With DFT-r2SCAN, we obtain for Hg₂Mg₂Se₃Te (P-4m2) ((100) biaxial strain, ε∥ = +1.6%, ε⊥ = 0) (remark: without LO-TO splitting) a top optical phonon of 286 cm-1.
With OFR2, we obtain for BeZnSe2 (P3m1) (-3% uniaxial strain along [0001]) an energy relative to the unstrained cell of 8.043 meV/atom and a uniaxial stress, positive in tension of -4.358 GPa.
Calculations on Cu₂S (C2/m) with vdW-DF-C09 (remark: doubtful: it relaxed to a cell whose proportions differ from the given one's by over 8%) yield a theoretical band gap of 0.00 eV. As measured, Cu2S (P21/c) has a band gap of 1.2 eV (p-type).
With DFT-r2SCAN, we obtain for Mo₂PtRh (Pmm2) a volume of 14.8 Å³/atom.
Calculations on C₂SiTi (P-4m2) (under uniaxial strain of +2.4% in the [100] direction, other dimensions fixed) with N12-SX yield a theoretical smallest direct gap of 1.825 eV.
Calculations on Ge₂Si (P-3m1) ((0001)-plane biaxial strain: +1.5%) with PBEsol+SOC (remark: doubtful: the gap is so narrow that the bands may be crossed or inverted) yield a theoretical smallest direct gap of 0.125 eV.
With DFT-PBEsol, we obtain for As₃SbSr₈ (Amm2) a shear modulus (Hill average) of 22.67 GPa, a Young's modulus (Hill average) of 55.08 GPa, a highest zone-centre vibration of the computed cell of 163.4 cm⁻¹, an energy of mixing from Sr2Sb and Sr2As in the I4/mmm structure of 8.315 meV/atom, a Poisson's ratio (Hill average) of 0.215 and a longitudinal speed of sound in a polycrystal of 3.754 km/s.
With DFT-r2SCAN, we obtain for HgMg₃Te₄ (P-43m) an energy of formation of -0.84 eV/atom.
Calculations on Al₄As₃GaNP (Cm) with DFT-PBEsol yield a mean electron mass of 0.12 m_e.
With DFT-r2SCAN, we obtain for Zr8TaW (P-1) an energy of formation of 0.10 eV/atom.
With PET-MAD-S 1.6 (machine-learned potential), we obtain for Mo₄Re₂TaTi (R-3m) a bulk modulus of 197 GPa.
Calculations on NbTa₂W₃ (P-3m1) with PET-OMat-S (machine-learned potential) yield a volume of 17.1 Å³/atom.